Calculated properties

Crystal; Space group; Case; Functional; Remark; Result
clean GaAs(110) surface; -; "F atom (bonded to C; F-C 1.37 Å; one of 4 alike) of intact adsorbed hexafluorobutadiene, coverage = 0.74/nm2"; HSE06 ΔSCF on r²SCAN+rVV10 geometries; not checked against measurements; EB(F 1s) minus mean EB of the 4 F bonded to C in gaseous C4F6 -2.68 eV
clean In-adatom InN(0001)-(2×2) surface; -; "reaction B(C2H5)3(g) → B(C2H5)2* + C2H5* (dissociative adsorption; B(C2H5)2 goes to the In adatom and C2H5 to the In rest atom) at an adatom and the nearest rest atom (bare In and bare In), 1.30 nm² simulation cell"; r²SCAN+rVV10; "this method missed its lab check on barriers; its electronic state is in doubt; the path was followed in a higher electronic state; the surface has already gained unpaired spins"; "Ea from the adsorbed state 1.11 eV; energetic span δE, max(Ej − Ei) with state j after state i 1.11 eV"
O vacancy near an interface of the Hf0.5Zr0.5O2/SiO2/Si(001) stack; -; 2.7 Å into the amorphous Hf0.5Zr0.5O2 from interface 2, the first interface of SiO2 with Hf0.5Zr0.5O2, at a site bonded to 1 Hf + 2 Zr; TASK; "one site in one model; shallow levels aren't counted; includes a wider rearrangement of the stack; a lower structure may be missing"; q for all EF within the Si band gap 2 e
TiN; Fm-3m, No. 225; (100) cleavage with H occupying interstitial sites on the fracture plane, 2.79 H/nm² (1 per 4 in-plane primitive cells), charge-neutral cell, cleaved between planes 2.12 Å apart, Ti and N in the outermost layer of both faces; DFT (r2SCAN); -; normal traction Tn at rigid opening δ = 2.2 Å 2.82 GPa
BAs; F-43m, No. 216; pulled along [111] under a steady isostatic pressure of 4 GPa, otherwise free to deform, stress and strain zeroed after pressurization; RPBE; -; "true tensile stress σ at ε = 15% 29.2 GPa; true tensile stress σ at ε = 17.5% 28.7 GPa; true tensile stress σ at ε = 20% 24.8 GPa"
substitutional silicon on an copper site in a-Cu50Zr50; -; averaged over the different sites; RPBE on r²SCAN geometries; "not checked against measurements; a learned potential made the glass; only 1 site gave a value; sites were chosen for an easy hop of the host's atom"; "E_bind to an adjacent Cu vacancy (> 0 for attraction) -0.13 eV; migration barrier into a neighboring Cu vacancy 0.12 eV"
hydroxylated α-Al2O3(0001) slab carrying 15.3 bridging OH groups per square nanometer of surface; -; "O atom (in H2HfO2; bonded to H and Hf; one of 2 alike) of the adsorbed product of the step O-H* + O-Hf(OH)3* → (O)2Hf(OH)2* + H2O (earlier: HfCl4 binds at O-H and loses Cl as HCl, then H2O replaces the grafted group's Cl with OH, releasing HCl (three times)), coverage = 0.73/nm2"; r²SCAN ΔSCF on r²SCAN+rVV10 geometries; "its lab check passed, but had no case like this; the product may have lower forms"; "O 1s binding energy shift relative to the substrate peak 1.39 eV; O 1s XPS shift due to initial-state effects, measured from the substrate's own peak 0.71 eV"
Cl-covered Si0.5Ge0.5(100)(2×1) (two Cl per dimer, one on each atom); -; one impact of a neutral 15 eV Ar atom, 0° incidence, targeted 0.1 Å from the highest atom, which is Cl, passing 0.10 Å from Cl 2.0 Å over the top and 0.75 Å from Ge level with the top, 0 K slab, when the force on the projectile peaks; DFT (r2SCAN); "not checked against measurements; one trajectory, not a mean"; P.E. w.r.t. the resting slab and a non-interacting projectile 8.48 eV
Mo substituting for Al at the Σ3 (111)[1-10] symmetric tilt grain boundary in CsCl-type IrAl; -; one solute atom per 0.62 nm²; DFT-PBEsol; "not checked against measurements; the fracture surfaces are metastable"; Rice-Wang strengthening energy per solute atom (positive = strengthening, negative = embrittling), solute left at its as-cleaved site 1.60 eV
sinoite (Si2N2O); -; B diffusing interstitially, path: the lowest for long-range travel along one line, charge +3; DFT (r2SCAN); "a rival form or path lies close; not checked against measurements"; "lowest eigenvalue of the saddle-point elastic dipole tensor relative to the orientation-averaged ground state (positive for lattice expansion) -12.1 eV; intermediate principal component of the activation elastic dipole, saddle point minus orientation-averaged ground state (positive if it expands the crystal) -5.2 eV; largest eigenvalue of ΔPij = Pij(saddle) − ⟨Pij(ground state)⟩ averaged over orientations (positive for lattice expansion) 14.8 eV"
gas-phase dissociative electron attachment e⁻ + TiF3(NMe2) → TiF3 + NMe2⁻; -; -; CCSD(T)//ωB97X-D3(BJ); "not checked against measurements; some of this molecule's thresholds have a large triples correction"; thermodynamic threshold energy at 0 K 2.87 eV
pristine TiC(100); -; ordered monolayer of the phosphonic acid C12H27O3P (R-PO(OH)2 → RPO3H* + ½ H2, R = dodecyl); r²SCAN+rVV10 on rev-vdW-DF2 geometries; this kind of calculation missed its lab check; most favourable monolayer density in terms of energy per molecule (of 3.06, 3.57 and 4.29) 3.57 molecules/nm²
β-Si3N4; P63/m, No. 176; vacant N lattice site, +1 charged defect at the 2c N site on the threefold rotation axis; r²SCAN + T-matrix; "not checked against measurements; the defect's scattering is probably a little low; a charged defect's resonance can depend on the cell's size; this method makes the pure crystal's conductivity far too high; a lower structure may have been missed; this charge state may not be the stable one"; lowest resonance frequency of phonon scattering from scattering phase shifts, sharp and broad resonances alike 4.4 THz
bare AlN(10-10); -; ordered monolayer of the carboxylic acid C7H5F9O2 (R-COOH → RCOO* + H*, R = 1H,1H,2H,2H-perfluorohexyl, H* on a surface anion), 2.16 molecules per nm², 1 per cell; rev-vdW-DF2; not checked against measurements; "reaction energy per molecule relative to the uncoated surface and gas-phase molecules (negative = favorable) -5.08 eV; area-normalised energy of reaction between the uncoated substrate and the vapour (negative when exothermic) -11.0 eV/nm²"
monoclinic Ga2O3; -; O self-interstitial next to Ga-site Zr, lowest-energy configuration for each charge state; DFT (r2SCAN); "the pair may not be bound; not checked against measurements"; "(2+/1+) charge transition level above the VBM 0.01 eV; pressure coefficient of the (+2/+1) charge transition level with respect to the valence band edge -3 meV/GPa; pressure coefficient of EC − ε(+2/+1) 48 meV/GPa"
porous low-k organosilicate glass (SiCOH) with two methyl groups per three Si atoms (simulated as Si27C18O45H54); -; reaction Si-CH3 + H2S → Si-SH + CH4 of one molecule with one Si-CH3 bond, after reaction at one Si–C bond (1.84 Å) chosen for its low-lying transition state, where the attacked Si had 3 O and 1 C neighbors and the leaving C had 3 H and 1 Si, at 111°, 111° and 111° to the bond; r²SCAN+rVV10; the glass is a bond-switching model; "net Bader charge of the silicon atom under attack 3.14 e; Bader charge of the sulfur from the molecule -0.69 e"